Calculated properties

[r2SCAN+rVV10] PbSe2 (Pa-3): total magnetic moment per atom = 0.0 Bohr magnetons per atom
[r2SCAN meta-GGA] Zr2TaW3C3 (P4/mmm): total magnetic moment per atom = 0.0 Bohr magnetons per atom